Q: What does hybrid DFT (HSE06) give for carbon ditelluride [Pa-3, cubic]?
A: The calculated band gap is 0.00 eV.

Task: estimate the r2SCAN+D3(BJ) result for In4Ga2Te3Se3 [P3m1, trigonal] (+1.2% biaxial strain in the (0001) plane).
Answer: calculated band gap 0.43 eV

Task: estimate the hybrid DFT (HSE06) result for VCoGe2 [P4/nmm] (+0.5% biaxial strain in the (001) plane).
Answer: calculated band gap 0.00 eV

Q: What does DFT (r2SCAN) give for Hf2ZrPbO8 (hafnium zirconium lead oxide) [P-42m, tetragonal]?
A: The calculated band gap is 2.84 eV.

Q: What does PBEsol+SOC give for intermetallic VNi [Pm-3m, cubic]?
A: The calculated band gap is 0.00 eV.

Q: What does DFT (r2SCAN) give for ordered Cs0.5Rb0.5LaO2 [P-6m2, hexagonal] (-3% uniaxial strain along [1-100], other dimensions held)?
A: The calculated band gap is 3.45 eV.

Q: What does DFT (PBEsol) give for intermetallic NbTaCo3Ir [R3m, rhombohedral]?
A: The calculated band gap is 0.00 eV.

Task: estimate the hybrid DFT (HSE06) result for ordered In0.125Ga0.375Al0.5N [P3m1, trigonal].
Answer: calculated band gap 2.62 eV

Task: estimate the hybrid DFT (HSE06) result for ZrCoSi (zirconium cobalt silicide) [Pnma, orthorhombic] (-1.5% biaxial strain in the (100) plane).
Answer: calculated band gap 0.00 eV

Q: What does HLE17 give for PbCd2SeTe2 [P3m1]?
A: The calculated band gap is 1.43 eV.

Q: What does hybrid DFT (HSE06) give for SnBiAs2 (tin bismuth arsenide) [R3m, rhombohedral]?
A: The calculated band gap is 0.00 eV.

Task: estimate the hybrid DFT (HSE06) result for Na8Ba2Bi3Sb (sodium barium bismuth antimonide) [Pm, monoclinic].
Answer: calculated band gap 0.81 eV

Q: What does hybrid DFT (HSE06) give for PbHg5S6 (lead mercury sulfide) [P3m1, trigonal]?
A: The calculated band gap is 0.80 eV.

Task: estimate the mBJ result for In7As3Sb4 [R3].
Answer: calculated band gap 0.32 eV

Q: What does LAK give for Ba2TaPbO6 (barium tantalum lead oxide) [P4/mmm, tetragonal]?
A: The calculated band gap is 0.00 eV.

Task: estimate the hybrid DFT (HSE06) result for CaPdGa [P21/c] (+3% biaxial strain in the (100) plane, other dimensions held).
Answer: calculated band gap 0.00 eV